First-principles data

r2SCAN+D3(BJ) run on Au2CuPS4 [I-4] finished: ΔHf = -0.2 eV per atom
SCAN+rVV10 run on PbCd5Se6 [C2/m] finished: V/N = 24 A^3/atom
GW (G0W0@HSE06) run on RbAgS [P63/mmc] finished: calculated Eg = 1.6 eV
r2SCAN+rVV10 run on SnMgSe2 [P63mc], +0.8% axial strain in the [1-100] direction finished: ΔE vs. the undeformed cell = 0.181 meV per atom, σ (uniaxial, tension positive) = 0.255 GPa